Calculated properties

Q: What does PBEsol give for Ag (11-20) (R-3m, No. 166) (5.7 Å film)?
A: The average nearest-neighbor distance ⟨dNN⟩ is 2.759 Å, the extent of the slab's atomic coordinates along the surface normal is 4.082 Å and the min. internuclear distance is 2.754 Å.

Task: estimate the PBEsol result for bct In (001) (14.0 Å film).
Answer: average nearest-neighbor distance ⟨dNN⟩ 3.210 Å, extent of the slab's atomic coordinates along the surface normal 12.21 Å and min. internuclear distance 3.178 Å

Q: What does rev-vdW-DF2 give for a sheet of CdCl2-type NiI2 (1 layer) (remark: not the ground state)?
A: The average nearest-neighbor distance ⟨dNN⟩ is 2.721 Å, the distance between the outermost atomic planes is 3.030 Å and the cell length a is 3.916 Å.

Task: estimate the PBEsol result for the (001) surface of alpha-cristobalite-like CO2 (P41212) (7.0 Å film).
Answer: average nearest-neighbor distance ⟨dNN⟩ 1.322 Å, extent of the slab's atomic coordinates along the surface normal 7.008 Å and min. internuclear distance 1.186 Å

Q: What does PBE give for TaHf2C3 (001) (I4/mmm, No. 139) (13.7 Å film)?
A: The average nearest-neighbor distance ⟨dNN⟩ is 2.220 Å, the extent of the slab's atomic coordinates along the surface normal is 11.35 Å and the min. internuclear distance is 2.178 Å.

Task: estimate the PBEsol result for a (110) film of AlP (about 12 Å thick, with N for the outermost P).
Answer: average nearest-neighbor distance ⟨dNN⟩ 2.139 Å, distance between the outermost atomic planes 8.423 Å and substituent–host NN distance in the slab 1.869 Å

Q: What does PBEsol give for the (010) surface of TiSiN2O (Cc) (8.7 Å film)?
A: The average nearest-neighbor distance ⟨dNN⟩ is 1.693 Å, the extent of the slab's atomic coordinates along the surface normal is 8.335 Å and the min. internuclear distance is 1.613 Å.

Q: What does PBE give for PtTiSi2 (100) (Pmn2_1, No. 31) (4.0 Å film)?
A: The average nearest-neighbor distance ⟨dNN⟩ is 2.463 Å, the extent of the slab's atomic coordinates along the surface normal is 2.296 Å and the min. internuclear distance is 2.425 Å.

Q: What does r2SCAN+D3(BJ) give for a sheet of ReMoNbS6 (Cm, No. 8) (1 layer)?
A: The average nearest-neighbor distance ⟨dNN⟩ is 2.399 Å, the distance between the outermost atomic planes is 3.175 Å, the cell length a is 3.192 Å and the b-axis length is 16.58 Å.

Q: What does PBEsol give for a (010) film of CaMgSi (about 9 Å thick, with Pb for the outermost Mg)?
A: The average nearest-neighbor distance ⟨dNN⟩ is 2.818 Å, the distance between the outermost atomic planes is 7.460 Å and the substituent–host NN distance in the slab is 2.824 Å.

Q: What does PBE give for ordered Zr0.5Ti0.5N (10-10) (R-3m, No. 166) (4.5 Å film)?
A: The average nearest-neighbor distance ⟨dNN⟩ is 2.004 Å, the extent of the slab's atomic coordinates along the surface normal is 3.425 Å and the min. internuclear distance is 1.901 Å.

Q: What does PBE give for the (11-20) surface of CoFe (P-6m2) (6.2 Å film)?
A: The average nearest-neighbor distance ⟨dNN⟩ is 2.398 Å, the extent of the slab's atomic coordinates along the surface normal is 4.980 Å and the min. internuclear distance is 2.361 Å.

Q: What does PBE give for the (100) surface of PtNiAl2 (Pmn21) (6.2 Å film)?
A: The average nearest-neighbor distance ⟨dNN⟩ is 2.476 Å, the extent of the slab's atomic coordinates along the surface normal is 4.117 Å and the min. internuclear distance is 2.431 Å.

Task: estimate the PBEsol result for NbGaSi2 (001) (P2_1, No. 4) (15.0 Å film).
Answer: average nearest-neighbor distance ⟨dNN⟩ 2.544 Å, extent of the slab's atomic coordinates along the surface normal 13.64 Å and min. internuclear distance 2.518 Å

Q: What does PBE give for rutile MoO2 (100) (4.7 Å film)?
A: The average nearest-neighbor distance ⟨dNN⟩ is 1.911 Å, the extent of the slab's atomic coordinates along the surface normal is 4.308 Å and the min. internuclear distance is 1.904 Å.

Task: estimate the PBEsol result for GaKF4 (100) (I-4m2, No. 119) (7.4 Å film) (remark: doubtful: the pseudopotential, basis or grid may have caused an error).
Answer: average nearest-neighbor distance ⟨dNN⟩ 1.990 Å and min. internuclear distance 1.862 Å

Q: What does PBE give for RuMo (11-20) (P-6m2, No. 187) (8.3 Å film)?
A: The average nearest-neighbor distance ⟨dNN⟩ is 2.593 Å, the extent of the slab's atomic coordinates along the surface normal is 6.663 Å and the min. internuclear distance is 2.552 Å.

Q: What does PBE+D3(BJ) give for a sheet of Sn3S2Se4 (R3) (2 layers)?
A: The average nearest-neighbor distance ⟨dNN⟩ is 2.653 Å, the distance between the outermost atomic planes is 9.195 Å and the mean interlayer d-spacing is 5.967 Å.

Q: What does PBE give for rocksalt YAs (001) (Fm-3m, No. 225) (8.7 Å film)?
A: The average nearest-neighbor distance ⟨dNN⟩ is 2.865 Å, the extent of the slab's atomic coordinates along the surface normal is 5.945 Å and the min. internuclear distance is 2.813 Å.

Q: What does PBEsol give for a (100) film of MnP (about 10 Å thick, with As for the outermost P)?
A: The average nearest-neighbor distance ⟨dNN⟩ is 2.279 Å, the distance between the outermost atomic planes is 10.14 Å and the substituent–host NN distance in the slab is 2.409 Å.

Task: estimate the PBEsol result for Fe2Mn (001) (Fmmm, No. 69) (11.9 Å film).
Answer: average nearest-neighbor distance ⟨dNN⟩ 2.384 Å, extent of the slab's atomic coordinates along the surface normal 9.819 Å and min. internuclear distance 2.380 Å

Task: estimate the PBEsol result for InBAlAs3 (100) (Imm2, No. 44) (5.7 Å film).
Answer: average nearest-neighbor distance ⟨dNN⟩ 2.311 Å, extent of the slab's atomic coordinates along the surface normal 4.745 Å and min. internuclear distance 2.036 Å

Task: estimate the PBE result for GaIn4As2Sb3 (11-20) (R3m, No. 160) (4.5 Å film).
Answer: average nearest-neighbor distance ⟨dNN⟩ 2.663 Å, extent of the slab's atomic coordinates along the surface normal 3.178 Å and min. internuclear distance 2.449 Å

Q: What does PBE+D3(BJ) give for a sheet of W3TaS8 (Cm, No. 8) (1 layer)?
A: The average nearest-neighbor distance ⟨dNN⟩ is 2.415 Å, the distance between the outermost atomic planes is 3.156 Å, the cell length a is 3.207 Å and the b-axis length is 11.11 Å.